Relaxed structures from a DFT study of In on Al's site near the interface of amorphous Al2O3 on amorphous In3GaZn2O8

They can include metastable forms and reference structures, such as a clean host or a free molecule. Learned potentials proposed many of the starting structures, and made any amorphous part.

A periodic cell (Al51Ga10In31O158Zn20, charge -1, net moment 1 μB), relaxed in r2SCAN:
270
Lattice="11 0 0 0 11 0 0 0 26.1985" pbc="T T T"
O 0.346 10.168 0.216
O 7.552 9.461 0.254
In 8.16 3.485 0.4
O 5.53 7.196 0.605
In 2.576 3.71 0.666
Zn 6.924 0.214 0.811
Zn 3.549 0.341 0.763
O 9.529 5.052 0.777
Ga 5.745 5.314 1.034
O 5.967 3.143 1.103
In 3.449 7.456 1.093
In 9.414 9.133 1.129
O 1.325 7.878 1.198
O 3.906 5.198 1.443
In 0.265 6.089 1.58
O 9.118 2.265 1.732
Zn 0.001 2.444 1.709
O 3.293 9.695 1.741
O 3.297 2.023 1.924
Zn 1.347 9.789 1.988
O 1.062 3.972 2.332
O 5.871 0.11 2.432
O 9.527 7.428 2.394
O 0.857 0.79 2.629
O 6.691 5.626 2.647
Zn 8.6 5.664 2.552
O 8.877 10.518 2.607
In 5.344 2.118 2.794
O 3.953 7.255 3.157
Zn 4.094 5.173 3.423
Ga 2.355 1.538 3.499
Ga 10.324 0.077 3.603
Zn 8.851 2.749 3.569
In 4.322 9.46 3.557
O 0.63 6.529 3.692
O 0.244 9.428 3.67
O 7.159 1.964 3.959
O 9.479 4.534 3.97
O 6.203 8.897 4.148
O 4.745 3.539 4.196
Ga 10.218 7.734 4.159
In 7.274 10.699 4.164
O 3.59 0.378 4.274
In 0.676 4.409 4.367
Zn 2.382 7.133 4.365
In 6.474 6.862 4.519
O 10.051 1.55 4.623
O 1.809 2.571 4.925
O 2.675 5.287 4.856
O 8.577 7.159 5.031
O 3.006 8.741 5.245
Zn 1.223 9.479 5.397
In 6.323 2.88 5.645
O 8.899 10.186 5.56
O 6.874 4.998 5.651
O 10.882 8.103 5.943
O 6.355 0.464 5.997
In 8.971 5.022 6.049
Zn 4.321 0.486 6.06
In 3.176 3.903 6.231
O 0.105 4.838 6.332
O 5.215 6.955 6.25
In 9.177 1.067 6.49
Zn 1.224 1.577 6.558
O 4.528 2.364 6.621
O 8.152 2.971 6.753
In 8.902 8.433 6.874
O 1.238 10.649 6.882
Zn 0.401 6.565 7.104
In 3.939 8.251 7.155
Zn 5.903 5.509 7.31
O 10.654 1.948 7.552
O 4.31 10.306 7.644
O 9.378 6.439 7.667
O 2.141 2.856 7.762
O 1.821 7.748 7.897
O 7.196 8.756 8.036
In 6.442 10.765 8.025
O 4.208 4.729 8.069
Ga 0.96 9.459 8.23
O 8.37 0.566 8.389
In 4.014 2.549 8.717
O 10.2 9.158 8.811
O 5.961 1.723 8.917
In 7.797 2.784 8.86
O 6.851 4.834 8.912
In 0.391 3.034 9.111
Zn 8.657 5.609 9.259
O 4.402 8.032 9.282
O 9.462 3.861 9.723
Zn 2.309 7.484 9.835
O 1.819 9.66 9.865
In 3.949 10.122 9.882
O 3.245 1.101 10.031
In 4.86 5.21 10.049
In 6.593 8.191 9.979
In 9.277 0.064 10.177
O 6.069 10.244 10.231
O 10.836 1.374 10.432
O 1.836 3.732 10.418
O 8.534 7.193 10.442
Ga 10.187 8.047 10.358
Zn 1.473 0.439 10.681
O 4.648 3.256 10.727
O 0.56 6.899 10.652
Zn 5.976 1.635 10.925
O 7.964 1.671 10.884
O 3.226 6.286 11.077
O 6.047 6.475 11.194
O 9.879 9.509 11.539
Ga 3.015 2.721 11.562
In 9.275 2.932 11.848
In 1.444 5.291 11.872
O 3.734 9.53 12.014
Zn 7.899 6.345 12.154
O 2.099 1.275 12.343
In 4.502 7.475 12.297
O 10.841 4.024 12.479
O 7.99 4.501 12.643
O 6.266 8.594 12.647
O 5.289 1.244 12.685
Zn 5.519 10.36 12.75
O 2.89 4.037 12.865
O 10.01 1.398 13.322
Ga 9.916 8.943 13.306
O 8.699 7.538 13.52
Ga 0.832 1.433 13.62
In 2.443 9.46 13.629
O 0.615 8.354 13.742
O 3.398 7.526 13.997
O 0.94 5.631 14.092
Ga 5.874 2.037 14.207
Al 10.959 4.207 14.21
O 5.668 3.886 14.253
Al 7.509 4.185 14.304
Zn 3.836 4.483 14.361
O 7.681 2.393 14.505
In 7.126 8.523 14.56
O 1.279 10.92 14.572
O 6.33 10.463 14.66
O 0.913 2.851 14.781
O 9.38 9.905 14.823
Al 0.74 7.084 14.97
O 9.457 4.456 15.141
In 9.144 1.067 15.226
O 7.269 5.671 15.372
O 3.062 9.391 15.708
Al 3.629 7.641 15.837
O 5.219 1.568 15.932
O 4.022 5.765 15.885
O 10.199 7.245 15.881
O 5.607 7.674 15.914
Al 8.944 5.982 15.984
O 1.914 6.918 16.241
Al 6.126 0.063 16.28
O 2.976 3.528 16.3
Al 9.743 8.95 16.311
Al 1.802 10.512 16.255
Al 5.739 5.844 16.378
Al 1.214 2.64 16.551
O 8.06 8.435 16.619
O 10.372 2.05 16.736
Al 2.345 5.204 16.672
O 7.81 0.382 16.792
O 2.047 1.124 16.867
O 0.262 9.719 16.931
Al 4.503 2.863 16.954
O 0.612 4.345 17.027
O 5.692 4.179 17.226
Al 9.749 3.617 17.339
O 5.476 9.847 17.376
Al 6.504 8.271 17.469
O 8.856 5.197 17.578
O 8.007 2.901 17.789
O 3.847 7.756 17.847
O 6.569 6.411 17.956
Al 7.223 4.462 18.109
O 2.563 10.248 18.215
Al 7.88 1.249 18.328
Al 4.065 9.41 18.326
O 4.155 2.024 18.446
O 2.516 5.324 18.427
Al 2.493 1.127 18.701
O 1.393 2.6 18.735
Al 0.805 9.636 18.666
Al 2.677 6.984 18.92
Al 1.075 4.402 19.065
O 1.285 8.01 19.144
O 6.429 0.634 19.153
O 10.158 3.529 19.164
O 6.781 8.564 19.225
O 10.118 9.132 19.274
O 9.288 0.917 19.353
O 0.762 0.249 19.515
Al 10.843 1.888 19.485
O 0.008 5.777 19.484
Al 7.159 6.835 19.676
O 7.436 4.751 19.865
Al 9.38 5.072 19.926
Al 10.616 7.473 19.902
Al 5.011 1.56 19.951
O 8.872 6.842 19.997
O 4.488 9.383 20.119
Al 6.335 10.013 20.268
Al 9.436 10.396 20.259
O 3.278 0.901 20.403
O 3.403 6.817 20.518
O 1.833 4.325 20.845
O 5.885 6.422 20.86
O 5.824 2.85 20.955
O 7.923 10.248 21.05
O 0.41 1.962 21.222
Al 6.045 4.662 21.296
Al 4.785 7.801 21.28
Al 0.927 0.249 21.424
O 5.492 0.366 21.358
O 2.012 9.84 21.508
Al 3.73 10.484 21.473
Al 2.896 5.532 21.605
O 0.074 7.488 21.618
O 9.688 4.717 21.652
O 10.376 10.478 21.719
O 6.143 8.806 21.94
Al 1.337 3.144 22.071
O 4.309 4.613 22.191
Al 6.404 1.655 22.27
Al 1.639 8.205 22.383
O 8.096 2.166 22.548
Al 0.068 5.807 22.489
O 3.598 8.327 22.568
Al 7.52 9.602 22.64
O 1.862 6.38 22.746
Al 8.642 3.894 22.805
O 7.097 4.817 22.804
O 2.729 2.457 22.988
O 0.612 4.168 23.233
O 3.912 10.936 23.281
O 0.973 0.473 23.381
Al 10.459 10.115 23.432
O 6.947 0.083 23.549
Al 4.107 3.437 23.51
O 8.966 9.001 23.467
O 5.547 2.396 23.671
Al 2.592 0.906 23.859
O 9.984 6.056 23.888
O 0.715 8.874 23.861
O 4.98 6.435 24.067
Al 8.457 1.508 24.229
Al 6.543 5.779 24.22
Al 4.09 7.894 24.198
Al 5.338 10.771 24.33
Al 9.245 7.514 24.435
O 9.073 3.326 24.471
O 9.812 0.415 24.573
O 7.54 7.161 24.787
O 5.344 9.079 24.789
In 10.822 4.379 25.14
O 3.997 3.389 25.291
O 2.775 8.081 25.34
Al 0.476 0.74 25.433
O 2.3 0.709 25.539
O 7.386 1.725 25.645
Al 5.605 2.495 25.588
O 6.624 4.704 25.622
Al 0.989 8.502 25.642
O 5.109 0.717 25.81
O 10.229 7.894 25.83
Al 6.516 8.223 25.81
O 0.447 2.443 25.997
O 1.376 5.291 26.141

A periodic cell (Al51Ga10In31O158Zn20), relaxed in r2SCAN:
270
Lattice="11 0 0 0 11 0 0 0 26.1985" pbc="T T T"
O 0.351 10.168 0.224
O 7.554 9.457 0.269
In 8.178 3.477 0.394
O 5.543 7.195 0.627
In 2.583 3.707 0.664
Zn 6.91 0.205 0.804
Zn 3.556 0.337 0.764
O 9.532 5.049 0.8
Ga 5.756 5.313 1.042
O 5.978 3.143 1.112
In 3.462 7.451 1.094
In 9.421 9.139 1.125
O 1.339 7.877 1.209
O 3.914 5.193 1.451
In 0.266 6.097 1.574
O 9.131 2.26 1.736
Zn 0.013 2.444 1.704
O 3.302 9.695 1.751
O 3.312 2.021 1.932
Zn 1.356 9.791 1.984
O 1.075 3.966 2.34
O 5.878 0.104 2.448
O 9.532 7.432 2.4
O 0.87 0.792 2.633
Zn 8.605 5.664 2.552
O 8.888 10.51 2.621
O 6.695 5.628 2.667
In 5.356 2.117 2.794
O 3.969 7.253 3.163
Zn 4.094 5.162 3.423
Ga 2.366 1.541 3.501
Ga 10.34 0.081 3.596
Zn 8.863 2.748 3.566
In 4.336 9.462 3.555
O 0.636 6.53 3.694
O 0.256 9.431 3.674
O 7.17 1.965 3.961
O 9.485 4.532 3.978
O 4.75 3.534 4.204
Ga 10.223 7.738 4.157
O 6.206 8.901 4.176
In 7.288 10.698 4.166
O 3.59 0.373 4.284
In 0.684 4.412 4.365
Zn 2.39 7.132 4.352
In 6.48 6.863 4.517
O 10.056 1.543 4.627
O 1.816 2.572 4.927
O 2.685 5.288 4.864
O 8.581 7.16 5.033
O 3.011 8.737 5.243
Zn 1.231 9.479 5.394
In 6.334 2.88 5.643
O 8.899 10.184 5.574
O 6.883 4.998 5.654
O 10.884 8.107 5.942
O 6.368 0.471 5.997
In 8.979 5.023 6.047
Zn 4.333 0.49 6.059
In 3.184 3.894 6.227
O 5.22 6.947 6.246
O 0.114 4.843 6.329
In 9.187 1.065 6.493
Zn 1.225 1.581 6.557
O 4.543 2.366 6.625
O 8.157 2.97 6.754
In 8.908 8.43 6.873
O 1.235 10.653 6.876
Zn 0.409 6.569 7.094
In 3.949 8.252 7.142
Zn 5.907 5.502 7.307
O 10.655 1.973 7.542
O 4.322 10.302 7.63
O 9.383 6.435 7.665
O 2.152 2.851 7.759
O 1.83 7.752 7.881
O 7.2 8.749 8.026
In 6.453 10.762 8.019
O 4.212 4.731 8.067
Ga 0.967 9.461 8.221
O 8.383 0.557 8.388
In 4.022 2.548 8.718
O 10.208 9.156 8.796
O 5.974 1.722 8.915
In 7.803 2.783 8.86
O 6.855 4.834 8.908
In 0.401 3.029 9.118
Zn 8.664 5.604 9.259
O 4.411 8.031 9.259
O 9.465 3.856 9.715
Zn 2.309 7.495 9.824
O 1.832 9.652 9.852
In 3.965 10.113 9.874
O 3.271 1.085 10.016
In 4.856 5.211 10.048
In 6.596 8.188 9.968
In 9.295 0.075 10.173
O 6.085 10.237 10.204
Ga 10.185 8.051 10.345
O 10.871 1.354 10.404
O 1.856 3.744 10.403
O 8.532 7.2 10.423
O 0.555 6.9 10.621
Zn 1.509 0.437 10.678
O 4.653 3.257 10.72
Zn 5.981 1.623 10.921
O 7.975 1.666 10.874
O 3.228 6.301 11.06
O 6.043 6.487 11.171
O 9.868 9.516 11.517
Ga 3.023 2.745 11.571
In 9.256 2.939 11.861
In 1.446 5.306 11.859
O 3.737 9.535 12.003
Zn 7.9 6.363 12.146
O 2.111 1.296 12.333
In 4.504 7.478 12.297
O 10.854 4.01 12.439
O 7.965 4.511 12.597
O 6.263 8.596 12.638
O 5.299 1.246 12.677
Zn 5.51 10.361 12.778
O 2.905 4.071 12.855
O 10.014 1.395 13.3
Ga 9.916 8.966 13.296
O 8.699 7.562 13.492
Ga 0.835 1.444 13.607
In 2.449 9.468 13.629
O 0.616 8.373 13.715
O 0.919 5.657 14.037
O 3.398 7.534 13.991
Ga 5.88 2.059 14.195
O 5.676 3.905 14.234
Al 10.955 4.222 14.17
Al 7.525 4.209 14.28
Zn 3.841 4.493 14.369
O 7.691 2.408 14.466
In 7.125 8.517 14.56
O 1.291 10.938 14.562
O 6.329 10.458 14.657
O 0.912 2.873 14.756
O 9.386 9.921 14.812
Al 0.736 7.096 14.943
O 9.433 4.494 15.04
In 9.139 1.08 15.214
O 7.265 5.703 15.343
O 3.057 9.397 15.701
Al 3.627 7.647 15.838
O 5.223 1.579 15.915
O 4.027 5.776 15.888
O 10.194 7.258 15.852
O 5.605 7.687 15.914
Al 8.951 5.98 15.95
O 1.908 6.913 16.215
Al 6.125 0.071 16.274
O 2.979 3.538 16.287
Al 9.745 8.961 16.302
Al 1.803 10.524 16.254
Al 5.747 5.856 16.372
Al 1.207 2.653 16.527
O 8.06 8.458 16.611
O 10.366 2.069 16.709
Al 2.345 5.211 16.674
O 7.808 0.399 16.782
O 2.038 1.141 16.862
Al 4.509 2.873 16.944
O 0.262 9.728 16.926
O 0.608 4.347 17.023
O 5.705 4.186 17.209
Al 9.752 3.605 17.381
O 5.475 9.857 17.375
O 8.86 5.185 17.534
Al 6.509 8.283 17.468
O 8.012 2.901 17.809
O 3.839 7.767 17.842
O 6.581 6.419 17.95
Al 7.231 4.468 18.103
O 2.564 10.261 18.205
Al 7.885 1.245 18.331
Al 4.066 9.419 18.327
O 4.163 2.034 18.436
O 2.515 5.332 18.426
Al 2.498 1.14 18.696
O 1.392 2.604 18.75
Al 0.806 9.641 18.664
Al 2.682 6.99 18.926
Al 1.085 4.405 19.078
O 1.29 8.017 19.145
O 6.434 0.634 19.156
O 10.159 3.529 19.187
O 6.785 8.569 19.224
O 10.123 9.134 19.275
O 9.297 0.917 19.353
O 0.767 0.249 19.528
Al 10.851 1.888 19.508
O 0.012 5.776 19.494
Al 7.166 6.839 19.674
Al 5.019 1.568 19.946
O 7.448 4.761 19.861
Al 10.624 7.476 19.906
Al 9.385 5.076 19.953
O 8.88 6.846 20.001
O 4.492 9.389 20.12
Al 6.342 10.018 20.27
Al 9.444 10.397 20.263
O 3.291 0.909 20.395
O 3.41 6.819 20.52
O 1.846 4.327 20.851
O 5.893 6.427 20.861
O 5.831 2.859 20.954
O 7.931 10.249 21.053
O 0.418 1.96 21.242
Al 6.052 4.669 21.3
Al 4.79 7.807 21.279
Al 0.931 0.246 21.433
O 5.501 0.375 21.362
O 2.027 9.85 21.526
Al 3.742 10.499 21.471
Al 2.906 5.537 21.612
O 0.085 7.49 21.623
O 9.695 4.72 21.673
O 10.381 10.476 21.729
O 6.146 8.813 21.945
Al 1.354 3.145 22.077
O 4.319 4.62 22.202
Al 6.407 1.665 22.268
Al 1.651 8.206 22.389
Al 0.081 5.811 22.498
O 8.101 2.166 22.555
O 3.606 8.316 22.576
Al 7.529 9.601 22.641
Al 8.646 3.889 22.816
O 7.104 4.817 22.812
O 1.87 6.382 22.755
O 2.741 2.453 22.994
O 0.63 4.17 23.238
O 3.924 10.934 23.286
O 0.976 0.474 23.408
Al 10.46 10.108 23.44
Al 4.116 3.44 23.516
O 8.97 8.995 23.474
O 6.963 0.081 23.56
O 5.556 2.398 23.679
Al 2.604 0.903 23.866
O 10.003 6.055 23.905
O 0.72 8.872 23.87
O 4.988 6.429 24.1
Al 8.451 1.489 24.229
Al 6.554 5.774 24.23
Al 4.097 7.889 24.203
Al 5.349 10.766 24.332
Al 9.255 7.51 24.444
O 9.081 3.321 24.482
O 9.81 0.405 24.583
O 7.551 7.155 24.8
O 5.351 9.076 24.799
In 10.836 4.373 25.136
O 4.006 3.386 25.301
Al 0.486 0.738 25.42
O 2.785 8.081 25.351
O 2.313 0.707 25.548
Al 5.614 2.494 25.593
O 6.64 4.703 25.636
Al 0.999 8.5 25.646
O 7.39 1.721 25.654
O 5.121 0.711 25.819
O 10.239 7.888 25.843
Al 6.522 8.216 25.816
O 0.465 2.442 25.998
O 1.38 5.287 26.151

A periodic cell (Al51Ga10In31O158Zn20), relaxed in HSE06:
270
Lattice="11 0 0 0 11 0 0 0 26.1985" pbc="T T T"
O 0.346 10.161 0.219
O 7.552 9.449 0.262
In 8.176 3.47 0.385
O 5.534 7.23 0.619
In 2.62 3.719 0.682
Zn 6.899 0.189 0.799
Zn 3.548 0.337 0.76
O 9.546 5.028 0.809
Ga 5.772 5.366 1.043
O 5.997 3.122 1.088
In 3.46 7.475 1.089
In 9.403 9.117 1.123
O 1.335 7.859 1.188
O 3.94 5.2 1.449
In 0.273 6.08 1.561
O 9.134 2.275 1.733
Zn 0.021 2.441 1.679
O 3.294 9.695 1.76
O 3.321 2.018 1.938
Zn 1.346 9.781 1.976
O 1.093 3.953 2.34
O 9.546 7.423 2.389
O 5.883 0.111 2.453
O 0.872 0.793 2.636
Zn 8.616 5.652 2.558
O 8.888 10.482 2.626
O 6.7 5.664 2.668
In 5.385 2.117 2.77
O 3.947 7.256 3.145
Zn 4.098 5.142 3.424
Ga 2.373 1.534 3.505
Ga 10.342 0.074 3.576
Zn 8.871 2.717 3.571
In 4.312 9.447 3.566
O 0.638 6.511 3.675
O 0.258 9.427 3.674
O 7.17 1.947 3.971
O 9.486 4.51 3.982
Ga 10.234 7.727 4.141
O 4.778 3.509 4.173
O 6.184 8.906 4.173
In 7.279 10.691 4.177
O 3.558 0.339 4.301
Zn 2.393 7.101 4.348
In 0.687 4.404 4.352
In 6.497 6.877 4.531
O 10.046 1.503 4.638
O 1.813 2.564 4.929
O 2.698 5.256 4.87
O 8.584 7.16 5.014
O 2.995 8.709 5.246
Zn 1.226 9.471 5.405
In 6.325 2.882 5.627
O 8.863 10.183 5.604
O 6.89 4.996 5.652
O 10.871 8.096 5.925
O 6.37 0.473 6.011
In 8.98 5.001 6.036
Zn 4.349 0.494 6.057
O 5.22 6.944 6.235
In 3.143 3.881 6.262
O 0.112 4.851 6.297
In 9.17 1.058 6.507
Zn 1.197 1.577 6.564
O 4.54 2.382 6.621
O 8.126 2.955 6.758
In 8.909 8.414 6.854
O 1.195 10.646 6.888
Zn 0.388 6.568 7.087
In 3.944 8.241 7.125
Zn 5.892 5.485 7.295
O 10.622 2.033 7.51
O 9.361 6.41 7.644
O 4.342 10.276 7.616
O 2.147 2.822 7.785
O 1.817 7.745 7.872
O 7.206 8.742 7.988
In 6.463 10.752 8.02
O 4.197 4.716 8.068
Ga 0.955 9.449 8.23
O 8.381 0.558 8.416
In 4.026 2.518 8.716
O 10.204 9.125 8.791
O 5.974 1.712 8.94
In 7.789 2.78 8.858
O 6.832 4.826 8.909
In 0.371 2.997 9.134
O 4.411 8.002 9.218
Zn 8.647 5.589 9.25
O 9.439 3.834 9.729
Zn 2.265 7.497 9.821
O 1.848 9.626 9.843
In 6.573 8.14 9.884
In 3.979 10.075 9.855
O 3.307 1.035 9.986
In 4.812 5.22 10.034
In 9.274 0.097 10.212
O 6.088 10.167 10.183
O 10.904 1.288 10.348
Ga 10.144 8.056 10.348
O 1.791 3.777 10.408
O 8.501 7.188 10.415
O 0.514 6.912 10.644
Zn 1.559 0.428 10.673
O 4.596 3.271 10.71
Zn 5.955 1.648 10.937
O 7.971 1.682 10.899
O 3.196 6.314 11.05
O 5.998 6.505 11.142
O 9.823 9.515 11.524
Ga 2.968 2.827 11.577
In 9.199 2.977 11.902
In 1.391 5.337 11.865
O 3.713 9.529 12.013
Zn 7.845 6.407 12.161
O 2.1 1.359 12.313
In 4.469 7.477 12.29
O 10.827 4 12.454
O 7.936 4.548 12.632
O 5.336 1.227 12.695
O 6.206 8.551 12.718
Zn 5.495 10.337 12.802
O 2.882 4.144 12.855
O 10.017 1.417 13.316
Ga 9.893 8.976 13.309
O 8.667 7.593 13.512
Ga 0.839 1.461 13.608
In 2.441 9.438 13.649
O 0.594 8.388 13.741
O 0.857 5.681 14.017
O 3.389 7.522 14
Ga 5.889 2.038 14.217
Al 10.938 4.223 14.182
O 5.663 3.881 14.259
Al 7.501 4.212 14.306
Zn 3.834 4.478 14.388
O 7.696 2.414 14.467
O 1.332 10.954 14.548
In 7.097 8.518 14.596
O 6.332 10.464 14.683
O 0.917 2.887 14.765
O 9.395 9.944 14.827
Al 0.712 7.099 14.954
O 9.424 4.491 15.065
In 9.137 1.092 15.222
O 7.255 5.692 15.376
O 3.039 9.38 15.713
Al 3.611 7.632 15.848
O 5.231 1.577 15.937
O 4.021 5.771 15.909
O 10.173 7.262 15.867
O 5.596 7.677 15.941
Al 8.943 5.974 15.969
O 1.893 6.889 16.21
Al 6.132 0.07 16.3
O 2.982 3.535 16.295
Al 9.734 8.97 16.305
Al 1.798 10.525 16.251
Al 5.736 5.854 16.4
Al 1.199 2.653 16.537
O 8.047 8.477 16.619
O 10.36 2.078 16.707
Al 2.343 5.203 16.693
O 7.812 0.416 16.792
O 2.026 1.139 16.868
O 0.26 9.727 16.925
Al 4.51 2.872 16.959
O 0.61 4.344 17.036
O 5.702 4.184 17.234
Al 9.753 3.607 17.394
O 5.473 9.852 17.389
Al 6.503 8.277 17.484
O 8.864 5.186 17.555
O 8.016 2.909 17.825
O 3.821 7.763 17.848
O 6.584 6.413 17.965
Al 7.233 4.473 18.117
O 2.559 10.262 18.205
Al 7.886 1.254 18.342
Al 4.056 9.414 18.327
O 4.157 2.03 18.445
O 2.506 5.331 18.44
Al 2.493 1.135 18.699
Al 0.803 9.639 18.662
O 1.388 2.6 18.753
Al 2.672 6.988 18.937
Al 1.077 4.4 19.086
O 1.284 8.016 19.15
O 6.433 0.639 19.157
O 10.166 3.53 19.197
O 6.771 8.556 19.236
O 10.124 9.132 19.274
O 9.302 0.92 19.354
O 0.764 0.244 19.53
Al 10.855 1.886 19.514
O 0.011 5.774 19.509
Al 7.164 6.83 19.689
Al 5.016 1.564 19.95
O 7.445 4.766 19.874
Al 10.621 7.476 19.911
Al 9.383 5.08 19.958
O 8.879 6.846 20.002
O 4.484 9.388 20.119
Al 6.336 10.014 20.271
Al 9.45 10.399 20.258
O 3.288 0.904 20.395
O 3.412 6.813 20.522
O 1.851 4.323 20.853
O 5.892 6.423 20.878
O 5.824 2.857 20.962
O 7.932 10.247 21.038
O 0.428 1.954 21.243
Al 6.045 4.666 21.317
Al 4.789 7.808 21.276
Al 0.933 0.24 21.433
O 5.498 0.374 21.357
O 2.027 9.845 21.529
Al 3.739 10.496 21.465
Al 2.905 5.535 21.616
O 0.082 7.488 21.626
O 9.681 4.725 21.678
O 10.381 10.476 21.724
O 6.143 8.823 21.93
Al 1.357 3.143 22.076
O 4.314 4.616 22.217
Al 6.407 1.661 22.268
Al 1.647 8.201 22.389
Al 0.075 5.809 22.497
O 8.095 2.174 22.558
O 3.604 8.308 22.573
Al 7.529 9.604 22.627
O 1.865 6.38 22.749
Al 8.639 3.896 22.823
O 7.093 4.813 22.829
O 2.735 2.454 23.005
O 0.622 4.169 23.227
O 3.919 10.937 23.274
O 0.974 0.467 23.402
Al 10.456 10.102 23.431
O 6.96 0.081 23.542
Al 4.117 3.428 23.523
O 8.967 8.992 23.456
O 5.55 2.38 23.681
Al 2.598 0.897 23.86
O 10.007 6.051 23.909
O 0.715 8.867 23.866
O 4.99 6.435 24.115
Al 8.456 1.494 24.222
Al 6.554 5.782 24.241
Al 4.095 7.891 24.201
Al 5.348 10.771 24.309
Al 9.259 7.512 24.429
O 9.079 3.323 24.482
O 9.807 0.399 24.564
O 7.551 7.171 24.779
O 5.35 9.083 24.776
In 10.847 4.35 25.126
O 4.016 3.372 25.305
O 2.783 8.086 25.348
Al 0.481 0.723 25.405
O 2.307 0.694 25.538
O 7.392 1.715 25.639
Al 5.612 2.462 25.592
Al 0.99 8.503 25.641
O 6.671 4.753 25.672
O 5.121 0.691 25.811
O 10.229 7.9 25.831
Al 6.518 8.225 25.791
O 0.441 2.418 25.975
O 1.38 5.246 26.157
